Formula	Case	Method	Remark	Result
clean Cu(111)	reaction HfCl4 → HfCl3* + Cl* at a full inhibitor layer of 1,3-diisopropylimidazol-2-ylidene (bound by IiPr → IiPr*; 1.3 per nm²), less one molecule per cell,, surface cell area 1.48 nm², p = 10 Pa	transition-state theory on r2SCAN+rVV10	not checked against measurements; with estimated vibrations	Arrhenius activation energy for reaction from the adsorbed state (250 °C) 0.24 eV; lg(A/s⁻¹) for the forward reaction of the adsorbed reactant, T = 250 °C 13.1; log10(k/s⁻¹) from the adsorbed state at 250 °C 10.8; log10(k_rev/s⁻¹) at 250 °C 11.2; lg(r_f / s⁻¹) per site, reverse reaction excluded, T = 250 °C 4.1
amorphous HfO2 with 6.7 OH per nm²	reaction [C6H5O3P]H* + Hf(NMe2)4 → [C6H5O3P]Hf(NMe2)3* + HNMe2 (Hf(NMe2)4 = tetrakis(dimethylamido)hafnium) at a full inhibitor layer of phenylphosphonic acid (bound by PhPO3H2 + OH* → PC6H5O3* + H* + H2O; 3.3 per nm²), 1.19 nm² cell, gas at 10 Pa	transition-state theory on optB88-vdW//r2SCAN+rVV10	not checked against measurements; from a constrained structure, not a true saddle; one patch of a glass that a learned potential made; the top may be a constrained point on the way into the layer; with estimated vibrations	Arrhenius activation energy for reaction from the adsorbed state (250 °C) 1.15 eV; log10(k/s⁻¹) from the adsorbed state at 250 °C -1.3; log10(k_rev/s⁻¹) at 250 °C 8.7; decadic logarithm of the reaction probability per incident molecule at 250 °C -9.0
methylated amorphous SiO2 (a model of SiOCH), with 2.8 Si-CH3 and 1.4 OH per nm², carrying the product of O-H* + Mo(MeCp)(CO)2(NO) → O-Mo(CO)2(NO)* + MeCpH	reaction Mo(CO)2(NO)* + H2 → Mo(CO)(NO)(H2)* + CO, 1.45 nm² cell, gas at 10 Pa	transition-state theory on optB88-vdW//r2SCAN+rVV10	not checked against measurements; a lower path may exist; one patch of a glass that a learned potential made; the slab may have a lower form	Arrhenius activation energy for reaction from the adsorbed state (250 °C) 1.84 eV; log10(k/s⁻¹) from the adsorbed state at 250 °C -4.8; log10(k_rev/s⁻¹) at 250 °C 6.2; decadic logarithm of the reaction probability per incident molecule at 250 °C -20.0
TiN(111), with a full layer of O in the places of the next N, and H on one O in three, carrying the product of O-H* + CoCp2 → O-Co(C5H5)* + CpH	reaction Co(C5H5)* + H2 → CoH* + CpH, surface cell area 0.93 nm², p = 10 Pa	transition-state theory on optB88-vdW//r2SCAN+rVV10	not checked against measurements; the precursor's own reaction is doubtful; the reference surface isn't in its lowest form	Arrhenius activation energy for reaction from the adsorbed state (250 °C) 0.59 eV; log10(k/s⁻¹) from the adsorbed state at 250 °C 4.0; log10(k_rev/s⁻¹) at 250 °C 10.8; E_A (Arrhenius) for volatile product desorption at 250 °C 1.74 eV; decadic logarithm of the rate constant for release of the gaseous product from the surface in s⁻¹ at 250 °C 1.5; decadic logarithm of the reaction probability per incident molecule at 250 °C -17.6
Ru(0001) + (2×2)-O_hcp at θ = 1/4	reaction [C4H9S]* + HfCl4 → Cl* + [C4H9S]HfCl3 at a full inhibitor layer of butanethiol (bound by BuSH → C4H9S* + ½ H2; 5.7 per nm²), surface cell area 1.76 nm², p = 10 Pa	transition-state theory on optB88-vdW//r2SCAN+rVV10	not checked against measurements; from a constrained structure, not a true saddle; the top may be a constrained point on the way into the layer; with estimated vibrations	Arrhenius activation energy for reaction from the adsorbed state (250 °C) 2.74 eV; log10(k/s⁻¹) from the adsorbed state at 250 °C -14.3; decadic logarithm of the reaction probability per incident molecule at 250 °C -27.5
clean Mo(110)	reaction Mo(cht)(CO)3 → Mo(cht)(CO)2* + CO* (Mo(cht)(CO)3 = tricarbonyl(cycloheptatriene)molybdenum) at a full inhibitor layer of acetic acid (bound by AcOH → C2H3O* + O* + ½ H2; 3.9 per nm²), surface cell area 1.54 nm², p = 10 Pa	transition-state theory on rev-vdW-DF2//r2SCAN+rVV10	not checked against measurements; a spectator ligand has slipped on or left its metal; from a constrained structure, not a true saddle; the top may be a constrained point on the way into the layer; with estimated vibrations	Arrhenius activation energy for reaction from the adsorbed state (250 °C) 1.13 eV; log10(k/s⁻¹) from the adsorbed state at 250 °C -1.2; lg(r_f / s⁻¹) per site, reverse reaction excluded, T = 250 °C -9.6
bare Co(0001)	reaction [C2H5O]* + MoCl5 → Cl* + [C2H5O]MoCl4* at a full inhibitor layer of ethanol (bound by EtOH → C2H5O* + ½ H2; 5.4 per nm²), less one molecule per cell,, 1.47 nm² cell, gas at 10 Pa	transition-state theory on optB88-vdW//r2SCAN+rVV10	not checked against measurements; from a constrained structure, not a true saddle; its electronic state is in doubt; the reference layer relaxed to a lower form; with estimated vibrations	Arrhenius activation energy for reaction from the adsorbed state (400 °C) 1.27 eV; log10(k/s⁻¹) from the adsorbed state at 400 °C 3.7; log10(k_rev/s⁻¹) at 400 °C 0.4; lg(r_f / s⁻¹) per site, reverse reaction excluded, T = 400 °C 3.5
bare W(110)	reaction Mo(NtBu)2(NMe2)2 → Mo(NtBu)2(NMe2)* + NMe2* (Mo(NtBu)2(NMe2)2 = bis(tert-butylimido)bis(dimethylamido)molybdenum) at a full inhibitor layer of butanethiol (bound by BuSH → C4H9S* + ½ H2; 6.1 per nm²), less one molecule per cell,, 1.48 nm² cell, gas at 10 Pa	transition-state theory on rev-vdW-DF2//r2SCAN+rVV10	not checked against measurements; a surface atom is drawn up, over an unknown barrier; from a constrained structure, not a true saddle; the reference layer relaxed to a lower form; with estimated vibrations	Arrhenius activation energy for reaction from the adsorbed state (250 °C) 6.69 eV; log10(k/s⁻¹) from the adsorbed state at 250 °C -55.2; decadic logarithm of the reaction probability per incident molecule at 250 °C -69.5
amorphous Al2O3 with 7.2 OH per nm²	reaction butanal → butanal* (bound by its C and its O, with one of the surface's OH pulled off it and onto the C in the product's settled form), 1.11 nm² cell, gas at 10 Pa	transition-state theory on r2SCAN+rVV10	this method missed its lab check on sticking probabilities; includes a surface proton's move; one patch of a glass that a learned potential made; the slab has a lower form	Arrhenius activation energy for reaction from the adsorbed state (250 °C) 1.38 eV; lg(A/s⁻¹) for the forward reaction of the adsorbed reactant, T = 250 °C 11.7; log10(k/s⁻¹) from the adsorbed state at 250 °C -1.6; lg(r_f / s⁻¹) per site, reverse reaction excluded, T = 250 °C -4.9
amorphous Si3N4 with surface densities of 4.3 NH2 and 4.3 NH per nm²	reaction N-H* + Al(iBu)3 → N-Al(iBu)2* + isobutane (Al(iBu)3 = triisobutylaluminium), surface cell area 2.33 nm², p = 10 Pa	transition-state theory on optB88-vdW//r2SCAN+rVV10	r2SCAN+rVV10 missed its lab check on sticking probabilities; a lower path may exist; its edge-sharing tetrahedra may be unusually reactive; one patch of a glass that a learned potential made; the slab has a lower form	Arrhenius activation energy for reaction from the adsorbed state (250 °C) 1.14 eV; log10(k/s⁻¹) from the adsorbed state at 250 °C -0.3; log10(k_rev/s⁻¹) at 250 °C -9.0; decadic logarithm of the reaction probability per incident molecule at 250 °C -0.9
Si0.5Ge0.5(100)-(2×1), with one Cl on each dimer atom	reaction Cl* + SiH3Cl → H* + SiH2Cl2, 1.22 nm² cell, gas at 10 Pa	transition-state theory on ωB97M-V//r2SCAN+rVV10	r2SCAN+rVV10 missed its lab check on sticking probabilities; one random arrangement of the alloy	Arrhenius activation energy for reaction from the adsorbed state (250 °C) 1.52 eV; log10(k/s⁻¹) from the adsorbed state at 250 °C -3.7; log10(k_rev/s⁻¹) at 250 °C -2.7; decadic logarithm of the reaction probability per incident molecule at 250 °C -17.3
wurtzite CoO(0001) with 5.7 bridging OH per nm² (a model of native cobalt oxide)	reaction O-H* + HfCp2Me2 → O-Hf(C5H5)2Me* + CH4 (HfCp2Me2 = bis(cyclopentadienyl)dimethylhafnium), surface cell area 1.40 nm², p = 10 Pa	transition-state theory on rev-vdW-DF2//r2SCAN+rVV10	this method missed its lab check on sticking probabilities; an approximate top, which may be no true saddle; the saddle covers only part of the step; this method nearly closes the oxide's gap	Arrhenius activation energy for reaction from the adsorbed state (250 °C) 0.39 eV; log10(k/s⁻¹) from the adsorbed state at 250 °C 7.7; log10(k_rev/s⁻¹) at 250 °C -6.1; decadic logarithm of the reaction probability per incident molecule at 250 °C -4.8
hydroxylated rutile SnO2 (110) slab with 4.7 terminal OH/nm² and 4.7 bridging OH/nm²	reaction O-H* + MoO2Cl2 → O-MoO2Cl* + HCl at a full inhibitor layer of (dimethylamino)trimethylsilane (bound by SiMe3(NMe2) + H* → SiC3H9* + C2H7N; 2.3 per nm²), less one molecule per cell,, surface cell area 1.29 nm², p = 10 Pa	transition-state theory on HSE06-D3(BJ)//r2SCAN+rVV10	not checked against measurements; sensitive to the slab's thickness; with estimated vibrations	Arrhenius activation energy for reaction from the adsorbed state (400 °C) 0.73 eV; log10(k/s⁻¹) from the adsorbed state at 400 °C 7.7; log10(k_rev/s⁻¹) at 400 °C 10.0; decadic logarithm of the reaction probability per incident molecule at 400 °C -1.5